Computed values

formula; space group; case; theory; result
Ti4O5; I4/m; (100) surface, 6.6 Å film; GGA-PBE; E_surf 1.25 J/m2
In2SeS; No. 156; -; PBE+D3(BJ); "a 3.958 Å; unit cell dimension c 16.36 Å; theoretical density 5.100 g cm⁻³; mean nearest-neighbour distance 2.598 Å; average interlayer spacing 8.178 Å"